ordered Ga0.125Al0.875N [Cm, no. 8], Ag_Ga, ordered alloy / r²SCAN / QTAIM charge of the Ag atom with the defect in the -2 charge state: 0.32 e